Computed values

orthorhombic Ga4Ru3Sc [Pmma] by DFT-r2SCAN → shortest Ru–Ga distance 2.56 angstrom, shortest Sc–Ga distance 2.76 angstrom
triclinic C15H13ClN2O3 [P-1] by r2SCAN+rVV10 → shortest H–Cl distance 2.10 angstrom
monoclinic FeZrSc [C2/m] by DFT-r2SCAN → Fe–Fe nearest-neighbor distance 2.31 angstrom, shortest Zr–Fe distance 2.69 angstrom, shortest Sc–Fe distance 2.73 angstrom
rhombohedral Ba3Te2O9 [R-3c] by DFT-r2SCAN → shortest Te–O distance 1.86 angstrom, shortest Ba–O distance 2.86 angstrom